Calculations on a surface Al atom (bonded to F and 3 N; 1.7 Å below the adsorbate-free surface's top heavy atom) beside reacted SiH2Cl2 (split into ClH2Si (on Al and F) and Cl (on Al)) on AlN(0001) with 3/4 ML of F (1 ML = one per top-layer Al atom) (1.00 nm⁻² coverage) with HSE06 ΔSCF on r2SCAN+rVV10 geometries (remark: its lab check passed, but had no case like this; the slab has an unscreened polarization field; the slab's own field lowers the top's lines by roughly 0.55 eV against the substrate's; other products may be lower) yield an Al 2p3/2 binding energy shift relative to the substrate peak of -0.31 eV. With HSE06 ΔSCF on r2SCAN+rVV10 geometries, we obtain for a surface Al atom (bonded to 3 O, and to C of the adsorbate; 0.1 Å below the adsorbate-free surface's top heavy atom) beside intact adsorbed AlMe3 on clean surface of Al<sub>2</sub>O<sub>3</sub> in the amorphous phase (0.90 nm⁻² coverage) (remark: its lab check passed, but had no case like this; one small patch, and a learned potential made the glass; at best metastable, as a reacted form is lower) an Al 2p3/2 binding energy shift relative to the substrate peak of -0.49 eV. Calculations on an Al atom (in C2H6AlO; bonded to O and C, and to 2 O of the surface) of the adsorbed product of the step O-AlEt2* + H2O → O-AlEt(OH)* + C2H6 (earlier: AlEt3 monomer binds at O-H and loses Et as C2H6) on hydroxylated (0001) surface of hexagonal La<sub>2</sub>O<sub>3</sub> with 10.0 OH groups per nm² (0.83 nm⁻² coverage) with PBEsol ΔSCF on r2SCAN+rVV10 geometries (remark: not checked against measurements; one of several forms of this termination; the surface is metastable, as it has a lower form; the product may have lower forms; a little less sure, as it converged slowly) yield a shift in Al 2p3/2 binding energy from that of Al bonded to 3 C in triethylaluminium vapour of -2.08 eV. With PBEsol ΔSCF on r2SCAN+rVV10 geometries, we obtain for an Al atom (in C4H10AlO; bonded to O and C, and to Cl of the surface) of reacted AlMe2(OiPr) (split into C4H10AlClO (with Cl from the slab, with no bond to the surface) and CH3 (on Ge)) on Si<sub>0.5</sub>Ge<sub>0.5</sub>(100)-(2×1):Cl with one Cl per dimer atom (0.82 nm⁻² coverage) (remark: not checked against measurements; one random arrangement of the alloy; other products may be lower) a shift in aluminum 2p3/2 binding energy from that of aluminum bonded to O and 2 C in dimethylaluminium isopropoxide vapour of 0.09 eV. With HSE06 ΔSCF on r2SCAN+rVV10 geometries, we obtain for an Al atom (in C2H6Al; bonded to 2 C, and to 2 O of the surface) of the adsorbed product of the step O-H* + AlMe3 → O-AlMe2* + CH4 on hydroxylated (001) surface of anatase TiO<sub>2</sub> with 4.7 terminal OH groups per nm² (0.78 nm⁻² coverage) (remark: not checked against measurements; the real surface's full reconstruction is left out; the product may have lower forms) an Al 2p3/2 binding energy shift relative to Al bonded to 3 C in gas-phase trimethylaluminum of -1.20 eV. Calculations on an Al atom (bonded to 3 F) of gaseous aluminium trifluoride (AlF3) (isolated molecule) with CCSD(T) with a fixed core hole on r2SCAN+rVV10 geometries (remark: its lab check passed, but lacked some of these elements) yield an Al 2p3/2 core-level shift with respect to Al bound to 3 Cl atoms in gaseous AlCl<sub>3</sub> of 0.81 eV. With PBEsol ΔSCF on r2SCAN+rVV10 geometries, we obtain for an Al atom (bonded to 3 C, and to F of the surface) of intact adsorbed AlEt3 on F-terminated Si(100)-(2×1) (one F per dimer atom) (0.85 nm⁻² coverage) (remark: not checked against measurements; at best metastable, as a reacted form is lower) a shift in Al 2p3/2 binding energy from that of Al bonded to 3 C in triethylaluminium vapour of -1.16 eV. With r2SCAN ΔSCF on r2SCAN+rVV10 geometries, we obtain for an Al atom (in C2H6Al; bonded to 2 C, and to 2 O of the surface) of the adsorbed product of the step O-H* + AlMe3 → O-AlMe2* + CH4 on hydroxylated rutile SnO2(110), with 4.7 terminal OH and 4.7 bridging OH per nm² (coverage 0.78 per nm²) (remark: not checked against measurements; the product may have lower forms) an Al 2p3/2 binding energy shift relative to Al bonded to 3 C in gas-phase trimethylaluminum of -1.12 eV, an initial-state Al 2p3/2 chemical shift relative to Al bonded to 3 C in gaseous trimethylaluminum (AlMe3) of 0.10 eV and an Al 2p3/2 final-state shift ΔE<sub>fs</sub>, referenced to Al bonded to 3 C in the free TMA molecule of -1.22 eV.